First-principles data

Compound & Space group & Functional & Remark & Mean density of states in a window of roughly ±0.2 eV centred on E_F [states/eV per atom] \\
\hline
Na4CaCS & P-6m2 & WC & doubtful & 0.124 \\